Simulation summary

According to GFN1-xTB (tight binding), monoclinic Al7 As6 Ga1 P2 (Pm) (+2% equibiaxial strain in (100)) has an E$_{strain}$ of 5.407 meV/atom and an average in-plane normal stress (+ tensile, − compressive) of 1.955 GPa.
According to CHGNet 0.3.0 (machine-learned potential), orthorhombic tellurium(IV) oxide (TeO$_2$) (Ima2) (shear strain of +3% between the [001] and [100] directions) has an E$_{strain}$ of -0.333 meV/atom and a shearing stress (τ) of -0.064 GPa.
At the r²SCAN level, eta2-AlCu (+2.25% equibiaxial strain in (001)) (remark: doubtful) shows an E$_{strain}$ of 9.828 meV/atom.
At the MACE-MPA-0 (machine-learned potential) level, Ga4As3Bi (P-43m) (+1.5% shear strain between [001] and [110]) shows an E$_{strain}$ of 0.592 meV/atom and a shearing stress (τ) of 0.487 GPa.
According to GGA-PBEsol, Pb3Mg3SSe5 (P3m1) (+1.5% shear strain between [0001] and [1-100]) has an E$_{strain}$ of 0.709 meV/atom and a shearing stress (τ) of 0.638 GPa.
According to MACE-MPA-0 (machine-learned potential), trigonal C4 Mo1 Si1 Ti2 (P3m1) (-3% equibiaxial strain in (0001)) has an E$_{strain}$ of 22.01 meV/atom and an average in-plane normal stress (+ tensile, − compressive) of -9.827 GPa.
At the PET-OMat-S (machine-learned potential) level, rhombohedral Ge2 N8 Si1 Sn3 (R3m) (uniaxial strain ε = +0.5% along [1$\bar{1}$00]) shows an E$_{strain}$ of 0.290 meV/atom and an applied uniaxial stress (σ > 0 for tension) of 1.637 GPa.
At the PET-MAD-S 1.6 (machine-learned potential) level, orthorhombic Cd6 Mg1 S6 Se2 Zn1 (Fmm2) (+2.4% equibiaxial strain in (010)) shows an E$_{strain}$ of 8.120 meV/atom and an average in-plane normal stress (+ tensile, − compressive) of 2.170 GPa.
According to r²SCAN, zinc-blende GaSb (F-43m) (-1.6% biaxial strain in the (001) plane) has an E$_{strain}$ of 4.570 meV/atom and an average in-plane normal stress (+ tensile, − compressive) of -1.562 GPa.
According to PET-MAD-S 1.6 (machine-learned potential), cubic Hf3N4 (I-43d) (+3% biaxial strain in the (110) plane, other dimensions held) has an E$_{strain}$ of 25.04 meV/atom and an average in-plane normal stress (+ tensile, − compressive) of 10.18 GPa.
At the MACE-MPA-0 (machine-learned potential) level, orthorhombic Ca3 O1 Si1 (Imma) (-3% equibiaxial strain in (010)) shows an E$_{strain}$ of 15.47 meV/atom and an average in-plane normal stress (+ tensile, − compressive) of -4.048 GPa.
At the PET-OMat-S (machine-learned potential) level, tetragonal Co1 F4 Rb2 (I4/mmm) (uniaxial strain ε = -1% along [110]) shows an E$_{strain}$ of 0.319 meV/atom and an applied uniaxial stress (σ > 0 for tension) of -0.589 GPa.